DFT results

Compound  Space group  Case  Theory  Energy relative to the P-4m2 order with 33% unlike pairs [meV/atom]
ordered ZnS0.5Se0.5  I-42m, no. 121  -  Stillinger-Weber (force field)  1.276
ordered InSb0.5As0.5  P-4m2, no. 115  P-4m2-ordered, unlike-pair fraction 67%  DFT (PBE)  3.425